Computed values

(0001) face of alpha-quartz SiO2 bearing 9.7 fluorine atoms per square nanometer, etch step (*O)SiF3 + HF(g) + H2O(g) → *OH + H2O(g) + SiF4(g) (HF breaking the last Si-O back bond, with H2O as the proton's relay; once the site has reacted with 1 HF), A_cell = 1.44 nm²
functional: r2SCAN+rVV10
ΔZPE for co-adsorption of both molecules prior to reaction: 0.16 eV
zero-point contribution to ΔE_rxn from separated reactants to separated products: 0.07 eV